{"formula": "Cl-covered Al(110) at a coverage of 6.7 Cl atoms/nm², starting from the clean surface", "case": "reaction Cl(g) → Cl(surface), surface unit cell of 0.90 nm²", "xc": "r²SCAN+rVV10", "remark": "this method missed its lab check", "mean reaction energy (from zero up to this coverage) [eV]": -3.80}
{"formula": "initially bare diamond(100), with symmetric dimers (2×1), after adsorbing 11.9 F per nm²", "case": "reaction HF(g) → F(surface) + 1/2 H2(g), 1.01 nm² cell", "xc": "r²SCAN+rVV10", "remark": "this method missed its lab check on metals; r2SCAN+rVV10's magnetism here may be an artefact", "mean reaction energy (from zero up to this coverage) [eV]": -1.06}